Within rev-vdW-DF2, HCOO(ads) on Ru(10-15) with an initial acetylacetonate coverage of 1.8 per nm² (1.69 nm² cell, acac: acetylacetonate) is found to have a minimum bond length from adsorbed-species oxygen to surface ruthenium of 2.08 Å, an O–C bond distance in the adsorbate of 1.27 Å and a C–H bond distance in the adsorbate of 1.11 Å.